Calculated properties

compound & symmetry & case & theory & remark & H$_{2}$O adsorption energy at a metal or metalloid cation site [eV] & E$_{ads}$(H$_{2}$O) − E$_{ads}$(NH$_{3}$) on a metal or metalloid ion [eV] \\
\hline
tetragonal TiO$_{2}$ (titania) & I4/mmm, #139 & (110) surface, on: cation & r2SCAN+U & with the H2O split & -1.75 & -0.62 \\